{"compound": "chalcopyrite AgGaSe2", "space_group": "I-42d", "system": "Ru substituting for Ga, 1 in 10", "method": "r2SCAN+D3(BJ)-ATM", "substitution energy E_sub [eV]": 2.81}
{"compound": "CMgTi2", "space_group": "R-3m", "system": "nitrogen at the carbon position (N_{C}), substitution level 1/7", "method": "BLYP", "remark": "doubtful: it includes the strain energy of another functional's geometry", "substitution energy E_sub [eV]": -1.44}
{"compound": "MgS3Zn2", "space_group": "Cm", "system": "cadmium at the zinc position (Cd_{Zn}), substitution level 1/10", "method": "SevenNet-l3i5 (machine-learned potential)", "substitution energy E_sub [eV]": 0.43}
{"compound": "InSiTe3", "space_group": "P-31m", "system": "boron at the silicon position (B_{Si}), substitution level 1/6", "method": "HSE06+D3(BJ)", "remark": "doubtful: it includes the strain energy of another functional's geometry", "substitution energy E_sub [eV]": 1.21}
{"compound": "Co2Ge2Lu", "space_group": "I4/mmm", "system": "gallium at the germanium position (Ga_{Ge}), substitution level 1/10", "method": "PBEsol", "substitution energy E_sub [eV]": 0.40}
{"compound": "AlC2Zr3 MAX phase", "system": "bismuth at the zirconium position (Bi_{Zr}) (6-fold site), substitution level 1/18", "method": "PET-OMAD-S (machine-learned potential)", "substitution energy E_sub [eV]": 7.03}
{"compound": "BaO6Ta2", "space_group": "C2/m", "system": "tungsten at the tantalum position (W_{Ta}), substitution level 1/12", "method": "rev-vdW-DF2", "remark": "doubtful: it includes the strain energy of another functional's geometry", "substitution energy E_sub [eV]": 3.81}
{"compound": "ordered RhGe0.75Si0.25", "space_group": "Pm", "system": "lead at the germanium position (Pb_{Ge}) (site 3 of 3), substitution level 1/12", "method": "HSE06", "substitution energy E_sub [eV]": 1.49}
{"compound": "Ge11Sn", "space_group": "P1", "system": "aluminum at the germanium position (Al_{Ge}) (site 9 of 11), substitution level 1/33", "method": "HSE06", "substitution energy E_sub [eV]": 0.27}
{"compound": "Ge2S3Sb4Te5", "space_group": "Cm", "system": "indium at the germanium position (In_{Ge}) (site 2 of 2), substitution level 1/6", "method": "r²SCAN", "remark": "doubtful: it includes the strain energy of another functional's geometry", "substitution energy E_sub [eV]": -0.70}
{"compound": "As4GaIn7Sb4", "space_group": "Pm", "system": "germanium at the arsenic position (Ge_{As}) (site 1 of 4), substitution level 1/8", "method": "SCAN+rVV10", "remark": "doubtful: it includes the strain energy of another functional's geometry", "substitution energy E_sub [eV]": 0.74}
{"compound": "Y4Se3O2", "space_group": "C2/m", "system": "S substituting for Se (6-fold site), 1 in 9", "method": "LDA", "remark": "doubtful: it includes the strain energy of another functional's geometry", "substitution energy E_sub [eV]": -1.02}
{"compound": "CCoY", "space_group": "P42/mmc", "system": "boron at the carbon position (B_{C}), substitution level 1/8", "method": "r²SCAN", "substitution energy E_sub [eV]": 0.82}
{"compound": "Au2MgY", "space_group": "P63/mmc", "system": "lithium at the magnesium position (Li_{Mg}), substitution level 1/8", "method": "SCAN+rVV10", "remark": "doubtful: it includes the strain energy of another functional's geometry", "substitution energy E_sub [eV]": 0.38}
{"compound": "Cs3Li3As2", "space_group": "R-3m", "system": "S substituting for As, 1 in 8", "method": "SevenNet-l3i5 (machine-learned potential)", "substitution energy E_sub [eV]": -1.82}
{"compound": "Nb2Si3C5", "space_group": "P3m1", "system": "N substituting for C (site 3 of 5), 1 in 20", "method": "r²SCAN", "substitution energy E_sub [eV]": -1.89}